Computed values

We ran r²SCAN+rVV10 on a Cl atom (in BCl2; bonded to B) of the adsorbed product of the step BCl3 → BCl2* + Cl* on bare Cu(111) (coverage 1.14 per nm²) (remark: the product may have lower forms) and found that its bond length Cl-B is 1.82 Å and its height above the adsorbate-free surface's top heavy atom is 2.6 Å.

When a Cl atom (bonded to B, and to Hf of the surface) of intact adsorbed BCl3 on (001)-oriented monoclinic HfO$_{2}$ after surface hydroxylation (7.6 × 10¹⁴ OH/cm² in bridging sites) (adsorption density 0.95 nm⁻²) is calculated with r²SCAN+rVV10, the bond length Cl-B is 1.97 Å, the bond length Cl-Hf (to the surface) is 2.73 Å and the height above the adsorbate-free surface's top heavy atom is 1.5 Å.